formula, symmetry, system, theory, result
tetragonal Ca4BiSbO, I4mm, temp. 300 K, r2SCAN+rVV10, a-axis lattice thermal conductivity of a single 100 nm grain 1.8 W/(m·K); lattice thermal conductivity along the b axis within a single 100 nm grain 1.8 W/(m·K); c-axis lattice thermal conductivity of a single 100 nm grain 0.69 W/(m·K)
CrSnMoO6, P42nm, -, r2SCAN+U and HSE06, ε(0) 19.1